Calculated properties

the transition state of the gas-phase abstraction Ti(CH3)Cl3 + CH3 → Ti(CH3)Cl2 + CH3Cl, doublet path; ωB97X-D3(BJ); breaking Ti–Cl bond length 2.20 Å; Mayer bond order for the Ti-Cl bond being cleaved 0.98; forming C–Cl bond length 2.27 Å; Mayer bond order of the forming C-Cl bond 0.37